Simulation summary

According to r2SCAN meta-GGA, Y2O2Te (P-3m1) has a volume per atom of 19.0 Å3/atom. According to DFT (PBEsol), CaLa3In2 (P4/mmm) has a volume per atom of 30.2 Å3/atom. At the r2SCAN meta-GGA level, Sn8O15F (Pmm2) (non-spin-polarized) shows a volume per atom of 12.5 Å3/atom. According to r2SCAN+rVV10, LiBa2InTe3 (P63mc) has a volume per atom of 36.2 Å3/atom. At the r2SCAN meta-GGA level, CsMoBr4 (P21/c) shows a volume per atom of 35.2 Å3/atom. At the r2SCAN meta-GGA level, Cu3HfTa3O11 (C2/c) shows a volume per atom of 11.9 Å3/atom. At the r2SCAN meta-GGA level, Ta4Ag7Al29 (P4/mmm) shows a volume per atom of 16.2 Å3/atom. At the r2SCAN meta-GGA level, Ni5PdSb2 (I-4m2) shows a volume per atom of 13.3 Å3/atom. According to r2SCAN meta-GGA, Sn4WO11 (P-1) has a volume per atom of 11.9 Å3/atom. According to r2SCAN meta-GGA, KMgCrO4F (Pna21) has a volume per atom of 15.4 Å3/atom. At the DFT (PBEsol) level, NaCd4O4 (I4/m) shows a volume per atom of 14.4 Å3/atom. According to r2SCAN meta-GGA, Zr5TiN6 (C2/m) (non-spin-polarized) has a volume per atom of 11.7 Å3/atom. According to r2SCAN meta-GGA, Na2PtGe3 (P6_3/mmc) has a volume per atom of 18.1 Å3/atom. At the r2SCAN meta-GGA level, Hf3Co2Cu2Sb4 (P-4m2) shows a volume per atom of 20.0 Å3/atom. At the r2SCAN meta-GGA level, Li5Cu2Ge2 (P-3m1) shows a volume per atom of 13.8 Å3/atom. According to r2SCAN+rVV10, Lu3Pd7Au2 (P4/mmm) has a volume per atom of 16.7 Å3/atom.